Computed values

compound & symmetry & case & method & average nearest-neighbour interatomic distance [Å] & shortest Ge–neighbor distance in the first coordination shell [Å] & maximum first-shell bond length around germanium [Å] \\
\hline
SiGe & Cm & +1.5% shear strain between [001] and [010] & DFT (PBEsol) & 2.391 & 2.395 & 2.453 \\